DFT results

| compound | symmetry | case | experiment | theory | result |
|---|---|---|---|---|---|
| Lu₂O₃ | Ia3̄ | temperature: 300 | thermal conductivity = 12.2 W/(m K) (undoped), thermal conductivity = 12.5 W/(m K) (cubic) | Boltzmann equation in PET-MAD, on a structure that the potential relaxed and DFT didn't | off-diagonal fraction κOD/κL at 300 K (phonon Boltzmann transport, MLFF) 7.94 %; fraction of the scattering of heat-carrying phonons arising from four-phonon (4ph) processes at 300 K in a Boltzmann transport calculation with a machine learning interatomic potential (MLIP) 2.8 %; thermal-conductivity-weighted median phonon mean free path at 300 K from the BTE with a machine-learning interatomic potential 121.6 nm; lattice thermal conductivity κa at 300 K (Boltzmann transport, ML potential) 10.53 W/(m K); lattice contribution to the thermal conductivity along b at 300 K (Boltzmann transport, ML interatomic potential) 10.53 W/(m K); MLIP-based BTE lattice thermal conductivity along c at 300 K 10.53 W/(m K) |
| MnNiSi₂ | P2₁ | - | - | DFT (r2SCAN) | cell volume per atom 11.3 Å3/atom |
| ordered Ge₀.₁₂₅Si₀.₈₇₅ | P4̄3m | - | - | r2SCAN with independent particles and G0W0's gap | polarization-dependent absorption edge shift 0.00 eV; independent-particle electronic dielectric constant 10.96; photovoltaic efficiency limit for an absorber thickness of 500 nm 6.6 %; α at λ = 589 nm 0.27 per μm |
| Cu₂SnSe₂S | Cmc2₁ | - | - | DFT (r2SCAN) | theoretical bandgap 0.00 eV |
| Fe₅Ge₂B (310) | I4/mcm | - | - | DFT (r2SCAN) | surface energy 1.59 J m⁻² |
| SrAu2Ga2 | P4/nmm | - | - | r2SCAN, with independent particles | imaginary part of the film's refractive index at 193 nm 1.81; film refractive index at 193 nm 1.31 |
| AsTeSe₄ (001) | C2/m | - | - | r2SCAN+rVV10 | surface energy 0.25 J m⁻² |
| Sc2Zn3 | Cmcm | - | - | DFT (r2SCAN) | G-modulus 51 GPa; elastic modulus 128 GPa |
| MoPd₄ | R3̄m | - | - | optB86b-vdW | ΔHf -0.05 eV per atom |
| BiSc₂O₂ | I4/mmm | - | - | linear response in PBEsol, with spin-orbit coupling | EPC constant λ calculated with SOC 0.47 |
| alpha-SrAl₂O₄ | - | - | - | DD-r2SCANH with spin-orbit coupling | difference between the lowest direct and fundamental band gaps (E_dir − Eg) in DD-r2SCANH 0.08 eV |
| Mg₂Mn₃O₈ | R3̄m | - | - | r2SCAN+U | cell volume per atom 10.2 Å3/atom |
| AgCdAlTe₃ | I4̄2d | temperature: 300 | - | Boltzmann equation in r2SCAN+rVV10 | average lattice thermal conductivity at 300 K from the Boltzmann transport equation with r2SCAN 1.61 W/(m K); vdW-corrected r2SCAN phonon thermal conductivity κph in the direction of poorest heat conduction at 300 K 1.42 W/(m K); κL,max/κL,min (r2SCAN+vdW, 300 K) 1.2; mode-averaged phonon linewidth normalized by frequency at 300 K in r2SCAN with van der Waals corrections 2.8 %; off-diagonal share of the lattice thermal conductivity at 300 K from r2SCAN Boltzmann transport 8.11 % |
| MgFeVMo3O14 | P21 | - | - | r2SCAN+U | frequency of the softest optical mode at the Brillouin-zone center 56 cm^-1 |
| CaBi₂Te₄ | R3̄m | - | - | HSE06+D3 | theoretical direct gap Eg^dir 1.09 eV; D_calc 7.13 g/cc; energy relative to the most stable decomposition products 28 meV atom⁻¹ |
| Fe4AlGe | C2/m | wavelength: 633, thickness: 10 | - | DFT (r2SCAN) | minimum plasma energy over polarizations 4.97 eV; principal plasma energy ratio ħω_p,mid/ħω_p,max 0.90; optical reflectivity at a wavelength of 633 nm 48 %; quasi-static Q_LSPR (−ε1/ε2) at 633 nm 0.00; L* 77; CIE a* -4 |
| BaAgInSn₂ | I4mm | - | - | DFT (r2SCAN) | D_calc 6.91 g/cc; energy relative to the most stable decomposition products 7 meV atom⁻¹; cohesive energy (E_coh) 3.21 eV per atom; density of states at the Fermi level 0.37 per eV per atom |
| PbPr2Se4 | I-42d | - | - | hybrid DFT (HSE06) | cell volume per atom 26.5 Å3/atom |
| Bi₂GeO₅ | Cmc2₁ | - | - | DFT (r2SCAN) | ΔHf -1.52 eV per atom |
| SrGaGe | P6₃/mmc | - | - | r2SCAN+rVV10 | G-modulus 42 GPa; elastic modulus 99 GPa |
| orthorhombic Cu₂CdGeS₄ | - | - | - | HSEsol | ΔHf -0.55 eV per atom |
| Sc3IrAl3Ge2 | P-62m | - | - | derived from Eliashberg theory (on r2SCAN's linear response, with PBEsol's spin-orbit correction) | defect-free depairing current density jdp 0.00 MA/cm² |
| CaSc2Pt3 | P4/mmm | - | - | r2SCAN, intrinsic part, bands filled at 300 K | SHC for spin along the spin-current direction (r2SCAN) 242 ħ/e S/cm; intrinsic spin Hall conductivity calculated with r²SCAN 263 ħ/e S/cm |
| Ti4CN3 | I4/mmm | - | - | r2SCAN, from the Fermi surface | average plasma frequency 5.97 eV |